Compound & Symmetry & Theory & Remark & Result & experiment \\
\hline
La2SnSi2 (lanthanum tin silicide) & P4/mbm, No. 127 & r2SCAN+rVV10 & - & density 5.93 g cm⁻³; energy above the convex hull of competing phases 37 meV atom⁻¹; E_coh 5.09 eV atom⁻¹; density of states at the Fermi level 0.47 per eV per atom & - \\
(310) cubic KTaO3 surface & - & r2SCAN & - & surface energy per unit area 1.1 J/m² & - \\
ScGeTe4 & Cmc21, No. 36 & Boltzmann equation in r2SCAN+rVV10 & without scattering by electrons; metallic, and in good metals electrons carry most of the heat; the lattice part leaves out scattering by electrons, so may be too high & max-to-min anisotropy ratio of the phonon thermal conductivity at 300 K from r²SCAN BTE calculations 6.16; κ_lat along the lowest-conductivity axis (T = 300 K, BTE, r²SCAN) 0.61 W/(m·K); average κ_lat (r2SCAN+vdW, 300 K) 1.86 W/(m·K) & - \\
Nd2Te4O11 & C2/c & Boltzmann equation in r2SCAN & - & relative coherence contribution to the lattice thermal conductivity at 300 K (BTE, r2SCAN) 20.12 %; ratio of the largest to the smallest principal lattice thermal conductivity at 300 K calculated with r2SCAN 2.55; smallest principal value of the lattice thermal conductivity tensor at 300 K calculated with the r²SCAN functional 1.15 W/(m·K); r2SCAN average phonon linewidth-to-frequency ratio at 300 K 2.7 %; orientation-averaged phonon thermal conductivity at 300 K from r²SCAN Boltzmann transport calculations 2.04 W/(m·K) & - \\
intermetallic KAuSn & I4/mmm, No. 139 & r2SCAN & - & E_f -0.3 eV atom⁻¹ & - \\
CsCuO (cesium copper oxide) & Cmcm, No. 63 & HSE06 & - & highest Γ-point phonon frequency without LO–TO splitting (HSE06) 613 cm-1; integrated molar absorption coefficient of the strongest IR line at the HSE06 level 234 km/mol per formula unit; total IR intensity per unit volume (HSE06) 6.48 km/mol per Å³; HSE06-calculated ratio of the strongest infrared line's strength to the summed strength of all lines 45 %; strongest IR-active phonon frequency from the HSE06 hybrid functional 581 cm-1 & - \\
Hg2GeTe4 & I-4, No. 82 & r2SCAN+D4 & - & density 7.09 g cm⁻³; energy above the convex hull of competing phases -15 meV atom⁻¹ & - \\
Cr5Se8 (chromium selenide) & C2/m, No. 12 & r2SCAN & - & ωp,mid/ωp,max (principal values) 0.96; solar absorptivity of a planar surface 64 %; visible light transmission (VLT) at 10 nm film thickness 42 %; plasmonic figure of merit −ε′/ε″ at 633 nm 0.00; R(633 nm) 34 %; reflectance difference between polarizations at 633 nm 4 points & - \\
Zr4TiN5 (zirconium titanium nitride) & I4/m, No. 87 & r2SCAN with the coupling to phonons & - & linear specific heat coefficient γel (r2SCAN, incl. any SOC correction) 17.45 mJ/(mol K²) & - \\
W17O47 (tungsten oxide) & P2/m, No. 10 & r2SCANh & - & maximum local magnetic moment 0.26 μ_B; Js 0.03 T & - \\
Li5ReN4 (lithium rhenium nitride) & Pmmn, No. 59 & r2SCANh & - & E_f -0.8 eV atom⁻¹ & - \\
Cd3ZnSe4 & P-43m & G0W0@r2SCAN (with r2SCAN's spin-orbit coupling added) & - & calculated direct QP gap (G₀W₀+SOC) 1.73 eV; calculated energy of the minimum direct gap above Eg in G₀W₀ with SO coupling 0.00 eV & - \\
rock-salt InP & Fm-3m & r2SCAN & - & density 5.84 g cm⁻³; energy above the convex hull of competing phases 277 meV atom⁻¹; E_coh 2.99 eV atom⁻¹; density of states at the Fermi level 0.56 per eV per atom & InP (F-43m): density = 4.787 g/cm³ (300 K); InP (zincblende, F-43m): cohesive energy = 159 kcal/mol \\
ordered SrZr0.75Ti0.25O3 & P-1, No. 2 & HSE06 & - & E_f -3.4 eV atom⁻¹ & - \\
CuInSnSe4 (copper indium tin selenide) & I-4, No. 82 & derived from first-order quasi-harmonic phonons in HSE06 (with r2SCAN's k-mesh correction) & - & thermoelastic relaxation strength at 300 K (HSE06) 7.15 parts per thousand & - \\
(100) ordered BeSnAs1.5P0.5 surface & C2, No. 5 & r2SCAN+rVV10 & - & surface energy per unit area 1.1 J/m² & - \\
ZnSiAsP & Cc & HSE06 with spin-orbit coupling where it matters, averaged at 300 K, over all directions & - & HSE06 mean hole effective mass mh* 0.372 m0 & - \\
dehydroxylated pyrophyllite (Al2Si4O11) & - & r2SCAN+rVV10 & - & aa component of the lattice thermal conductivity tensor at 300 K (BTE with r2SCAN force constants) 10.04 W/(m·K); b-axis κl at T = 300 K obtained by solving the BTE with the r²SCAN functional 10.27 W/(m·K); lattice thermal conductivity along [001] at 300 K obtained by solving the BTE with r2SCAN force constants 1.86 W/(m·K); phonon MFP at 50% of cumulative κL at 300 K from the Boltzmann transport equation with r2SCAN 8.8 nm; isotopically pure average lattice thermal conductivity at 300 K (r2SCAN, BTE) 7.74 W/(m·K); relative weight of four-phonon processes in the scattering of heat-conducting phonons at 300 K (r2SCAN Boltzmann transport) 21.0 % & - \\
Li2GeO3 & Cmc21, No. 36 & r2SCAN & - & aa component of the lattice thermal conductivity tensor at 300 K (BTE with r2SCAN force constants) 9.86 W/(m·K); b-axis κl at T = 300 K obtained by solving the BTE with the r²SCAN functional 12.05 W/(m·K); lattice thermal conductivity along [001] at 300 K obtained by solving the BTE with r2SCAN force constants 17.20 W/(m·K); phonon MFP at 50% of cumulative κL at 300 K from the Boltzmann transport equation with r2SCAN 50.0 nm; isotopically pure average lattice thermal conductivity at 300 K (r2SCAN, BTE) 13.37 W/(m·K); relative weight of four-phonon processes in the scattering of heat-conducting phonons at 300 K (r2SCAN Boltzmann transport) 5.8 % & - \\
CuMgAuSiTe4 & I-4 & r2SCAN+rVV10 & - & lattice thermal conductivity along the most conductive direction at 300 K (BTE, r2SCAN) 0.63 W/(m·K) & - \\
Ga2Se3 (gallium selenide) & I41md, No. 109 & HISS & - & calculated HISS band gap 3.17 eV; calculated Eg^dir − Eg (HISS) 0.00 eV & Ga2Se3 (β, Cc): band gap = 2.04 eV (77 K, indirect, electroabsorption) \\
ordered Hf0.8Zr0.2N & R3m, No. 160 & linear response in r2SCAN & - & λe-ph 1.23 & - \\
Ba5Ta4O15 & P-3m1 & r2SCAN & - & density 7.94 g cm⁻³; energy above the convex hull of competing phases -41 meV atom⁻¹; E_coh 6.84 eV atom⁻¹ & - \\
Zr2PbSi3 (zirconium lead silicide) & Pmmn, No. 59 & the Boltzmann equation for a metal (r2SCAN, scaled by Ziman's formula, with PBEsol's spin-orbit correction) & - & ρph(77 K) from Ziman's formula (r2SCAN, with any SOC correction) 6.24 μΩ cm & - \\